Calculated properties

Task: estimate the DFT (r2SCAN) result for CaTi2IrO8 (Cmmm).
Answer: magnetization M 0.0 μB per atom

Q: What does r2SCAN+U give for orthorhombic RuNiSr4O8 (No. 65)?
A: The magnetization M is 0.3 μB per atom.

Q: What does DFT (r2SCAN) give for cubic Ir5AgS8 (No. 216)?
A: The magnetization M is 0.1 μB per atom.

Q: What does DFT (r2SCAN) give for orthorhombic PtCoMoV (No. 47)?
A: The magnetization M is 0.0 μB per atom.

Task: estimate the r2SCAN+U result for orthorhombic HfPu3O7 (No. 63).
Answer: magnetization M 0.0 μB per atom

Q: What does r2SCAN+U give for cubic Pu3CaRb4O12 (No. 229)?
A: The magnetization M is 0.3 μB per atom.

Task: estimate the DFT (r2SCAN) result for orthorhombic ordered FeGa0.25Al0.75 (No. 47).
Answer: magnetization M 0.0 μB per atom

Q: What does DFT (r2SCAN) give for monoclinic Ca2BaF7 (No. 12)?
A: The magnetization M is 0.1 μB per atom.

Q: What does DFT (r2SCAN) give for Co8Al (I4/mmm)?
A: The magnetization M is 1.5 μB per atom.

Q: What does DFT (r2SCAN) give for NpMn2 (Fd-3m)?
A: The magnetization M is 0.6 μB per atom.
Experimentally, it has a saturation moment per atom of 0.133 μB (Laves phase, polycrystal, 5 K, extrapolated to saturation).

Task: estimate the DFT (r2SCAN) result for Zr3Mn2Cu (P4/mmm).
Answer: magnetization M 0.8 μB per atom

Q: What does r2SCAN+U+rVV10 give for rhombohedral Mn3CoO8 (No. 166)?
A: The magnetization M is 0.8 μB per atom.

Task: estimate the r2SCAN+rVV10 result for LiPuCl6 (P-31m).
Answer: magnetization M 0.0 μB per atom

Q: What does DFT (r2SCAN) give for tetragonal Rh9NiCr2 (No. 123)?
A: The magnetization M is 0.1 μB per atom.

Task: estimate the r2SCAN+U result for monoclinic FeO (No. 15).
Answer: magnetization M 0.0 μB per atom

Q: What does r2SCAN+U give for monoclinic RuCuLaSrO6 (No. 7)?
A: The magnetization M is 0.0 μB per atom.

Q: What does DFT (r2SCAN) give for CaFe4Ge6 (I-42m)?
A: The magnetization M is 0.0 μB per atom.

Q: What does DFT (r2SCAN) give for NbMo6Cr (Amm2)?
A: The magnetization M is 0.1 μB per atom.

Q: What does DFT (r2SCAN) give for monoclinic IrRa2RbO6 (No. 14)?
A: The magnetization M is 0.0 μB per atom.

Task: estimate the r2SCAN+U+rVV10 result for monoclinic FeNaCl3 (No. 11).
Answer: magnetization M 0.0 μB per atom

Q: What does r2SCAN+U give for cubic TaFeBa2O6 (No. 225)?
A: The magnetization M is 0.0 μB per atom.

Task: estimate the DFT (r2SCAN) result for SrCa2IrO5 (Immm).
Answer: magnetization M 0.0 μB per atom

Task: estimate the DFT (r2SCAN) result for tetragonal Zr2Gd2O5Se2 (No. 139).
Answer: magnetization M 0.0 μB per atom

Task: estimate the r2SCAN+U+rVV10 result for AgCuBr4 (C2/c).
Answer: magnetization M 0.0 μB per atom